First-principles data

r2SCAN gives a Si dangling bond (backed by three Si, a model of the Pb1 centre) with Al in place of the Si near the interface of SiO2 on a Si(001) substrate (depth in Si = 0.7 Å, relative to interface 2) (remark: one site in one model; not checked against measurements) a passivation reaction energy (negative if exothermic) exchanging atoms with fcc Al and Si (Fermi level at mid-gap of Si) of -0.12 eV.

r2SCAN gives a Si dangling bond (backed by two Ge and one O) with Al in place of the Si near the interface of HfO2/SiO2 on Si0.75Ge0.25(001) strained to Si (d = 0.4 Å from interface 4 into Si0.75Ge0.25, lower Si0.75Ge0.25(001)/SiO2 interface) (remark: one site in one model; not checked against measurements) a passivation reaction energy (negative if exothermic) exchanging atoms with fcc Al and Si (Fermi level at mid-gap of Si0.75Ge0.25) of -0.71 eV.